{"compound": "SiH₂I₂* → SiHI₂* + H* on the Si-terminated tetragonal MoSi₂(112) surface with 9.7 CO/nm² preadsorbed", "system": "supercell area of 1.24 nm²", "method": "r2SCAN+rVV10//rev-vdW-DF2", "remark": "the same calculation in rev-vdW-DF2 missed its lab check on clean surfaces' barriers; the surface itself rearranges; the layer rearranges into a lower form than its reference; an adsorbed state may be short-lived; the layer has a lower arrangement that the search missed; counts from the reactant's rearranged layer; the top may be too high, as its layer is in a higher form than the reactant's; may include a further rebuilding of the surface", "transition-state energy relative to the adsorbed reactant [eV]": 3.94}
{"compound": "splitting of surface-bound Si₃H₈ into surface-bound SiH₃SiHSiH₃ and H on the Ni/Si-terminated (111) face of NiSi already carrying 8.6 CO adsorbates per square nanometer", "system": "supercell area of 1.16 nm²", "method": "RPBE//rev-vdW-DF2", "remark": "the surface itself rearranges; the barrier may be too high, as the path starts above the reactants' lowest state; the layer rearranges into a higher form than its reference, and a lower one may exist; the reactant is unbound in this method, so this means little", "transition-state energy relative to the adsorbed reactant [eV]": 2.68}
{"compound": "reaction Mo((CH3)3CN)2Cl2* → Mo((CH3)3CN)Cl2* + (CH3)3CN* on Mo(110) precovered with 3.4 C2H5 per nm²", "system": "supercell area of 1.75 nm²", "method": "RPBE//rev-vdW-DF2", "remark": "it may split as it lands", "transition-state energy relative to the adsorbed reactant [eV]": 1.31}
{"compound": "reaction Ru(CH2CHCHCH2)(PhEt)* → Ru(PhEt)* + CH2CHCHCH2* on Ru(10-11)", "system": "PhEt: ethylbenzene", "method": "optB88-vdW//rev-vdW-DF2", "remark": "the same calculation in rev-vdW-DF2 missed its lab check; an adsorbate's ring lies on the surface, and has nearly left its metal", "transition-state energy relative to the adsorbed reactant [eV]": 0.10}
{"compound": "dissociation of adsorbed CuI into Cu and I on the Al-terminated (001) surface of θ-CuAl₂ at a C₂H₅ precoverage of 6.2 nm⁻²", "system": "supercell area of 1.46 nm²", "method": "r2SCAN+rVV10//rev-vdW-DF2", "remark": "the same calculation in rev-vdW-DF2 missed its lab check on clean surfaces' barriers; the surface itself rearranges; the layer rearranges into a higher form than its reference, and a lower one may exist; the layer has a lower arrangement that the search missed; the barrier may be too high, as the path starts above the reactants' lowest state; the saddle has no imaginary mode on a rigid slab", "transition-state energy relative to the adsorbed reactant [eV]": 0.73}
{"compound": "SiH₃Cl_ad → SiH₂Cl_ad + H_ad on the (010) facet of ScSi terminated by both Sc and Si (axis lengths c < a < b)", "method": "r2SCAN+rVV10//rev-vdW-DF2", "remark": "the same calculation in rev-vdW-DF2 missed its lab check; a lower path, on which other bonds change too, may exist; it probably has a faster way to split; only an estimate, as no saddle converged", "transition-state energy relative to the adsorbed reactant [eV]": 0.45, "transition-state energy relative to the gas-phase reactant [eV]": -0.85}
{"compound": "reaction Rh(acac)(cod)* → Rh(acac)* + cod* on Rh(111) precovered with 23.5 B per nm²", "system": "1.57 nm² cell, acac: acetylacetonate, cod: 1,5-cyclooctadiene", "method": "RPBE//rev-vdW-DF2", "remark": "the surface itself rearranges; an adsorbed state may be short-lived; the layer has a lower arrangement that the search missed; the barrier may be far too high, as the path may not begin at the reactant's lowest pose; the layer rearranges into a higher form than its reference, and a lower one may exist; the search may have missed a lower arrangement of the layer; the path may rise further; only an estimate, as no saddle converged", "transition-state energy relative to the adsorbed reactant [eV]": 0.42}
{"compound": "decomposition of adsorbed SiH₃Cl to adsorbed SiH₂Cl and adsorbed H on silicon-terminated Mo₃Si(110) with 8.9 preadsorbed silicon atoms per square nanometer", "system": "supercell area of 1.35 nm²", "method": "optB88-vdW//rev-vdW-DF2", "remark": "the same calculation in rev-vdW-DF2 missed its lab check on clean surfaces' barriers", "transition-state energy relative to the adsorbed reactant [eV]": 0.55, "transition-state energy relative to the separately adsorbed products [eV]": 1.28, "transition-state energy relative to the gas-phase reactant [eV]": 0.07}
{"compound": "the reaction Ir(MeCp)(cod)* → Ir(MeCp)* + cod* on Ir(211)", "system": "cod: 1,5-cyclooctadiene", "method": "optB88-vdW//rev-vdW-DF2", "remark": "the same calculation in rev-vdW-DF2 missed its lab check; an adsorbate's ring lies on the surface, and has nearly left its metal; DFT didn't follow the whole path; an earlier saddle may be higher", "transition-state energy relative to the adsorbed reactant [eV]": 0.82}
{"compound": "CH₃CHCH* → CH₃CCH* + H* on Al/Cu-terminated η2-CuAl(001) (axes b < c < a)", "method": "r2SCAN+rVV10//rev-vdW-DF2", "remark": "the same calculation in rev-vdW-DF2 missed its lab check", "transition-state energy relative to the adsorbed reactant [eV]": 1.04}
{"compound": "Co(CH₂CHCH₂)(CO)₃* → Co(CO)₃* + CH₂CHCH₂* on Co/Si-terminated CoSi(100) with 14.1 Si/nm² preadsorbed", "system": "supercell area of 1.56 nm²", "method": "optB88-vdW//rev-vdW-DF2", "remark": "the same calculation in rev-vdW-DF2 missed its lab check on clean surfaces' barriers; the surface itself rearranges; the barrier may be far too high, as the path may not begin at the reactant's lowest pose; DFT didn't follow the whole path", "transition-state energy relative to the adsorbed reactant [eV]": 1.06}
{"compound": "SiH₂Cl₂* → SiH₂Cl* + Cl* on CsCl-type RuSi(110), Ru/Si termination, 3.1 PF₃ per nm² precoverage", "system": "supercell area of 0.97 nm²", "method": "r2SCAN+rVV10//rev-vdW-DF2", "remark": "the same calculation in rev-vdW-DF2 missed its lab check on clean surfaces' barriers; it may split as it lands; the barrier may be too high, as the path starts above the reactants' lowest state", "transition-state energy relative to the adsorbed reactant [eV]": 0.79}
{"compound": "reaction Ti(C6H6)2* → Ti(cyclo[CCHCHCHCHCH])(C6H6)* + H* on Si-terminated C54-TiSi2(111) precovered with 8.8 Si per nm²", "system": "supercell area of 1.82 nm²", "method": "rev-vdW-DF2", "remark": "this method missed its lab check on clean surfaces' barriers; the search may have missed a lower arrangement of the layer", "transition-state energy relative to the adsorbed reactant [eV]": 1.19, "transition-state energy relative to the gas-phase reactant [eV]": -0.82, "difference in gas-referenced transition-state energy between the covered and clean surfaces (covered − clean) [eV]": -0.35}
{"compound": "bond scission of adsorbed CH₂CHCH that gives C₂H₂* and CH₂* on the Al-terminated (100) surface of NiAl", "method": "optB88-vdW//rev-vdW-DF2", "remark": "the same calculation in rev-vdW-DF2 missed its lab check", "transition-state energy relative to the adsorbed reactant [eV]": 1.23}
{"compound": "the reaction Al(CH3CH(CH2)CH3)(MeCp)* → Al(MeCp)* + CH3CH(CH2)CH3* on Al-terminated D023-ZrAl3(110)", "method": "r2SCAN+rVV10//rev-vdW-DF2", "remark": "the same calculation in rev-vdW-DF2 missed its lab check; the saddle has no imaginary mode on a rigid slab", "transition-state energy relative to the adsorbed reactant [eV]": 0.13}
{"compound": "reaction SiH₂I₂* → SiH₂I* + I* on Si-terminated NbSi₂(10-12) precovered with 5.2 I per nm²", "system": "supercell area of 1.53 nm²", "method": "rev-vdW-DF2", "remark": "this method missed its lab check on clean surfaces' barriers; the surface itself rearranges; a lower path, on which other bonds change too, may exist", "transition-state energy relative to the adsorbed reactant [eV]": 1.08}